{"formula": "NO adsorbate on a clean GaN(101̄0) substrate", "case": "molecularly adsorbed at 1.01 per nm²", "xc": "r2SCAN+rVV10", "adsorption-induced deformation energy of the surface [eV]": 0.57, "adsorbate strain energy (distortion/interaction analysis) [eV]": 1.50, "interaction energy of adsorbate and substrate frozen in their adsorbed geometries [eV]": -3.13, "adsorption energy contribution from nonlocal vdW correlation [eV]": -0.14, "zero-point vibrational energy difference upon adsorption [eV]": 0.06, "highest harmonic vibrational frequency of the adsorbate [cm^-1]": 1034}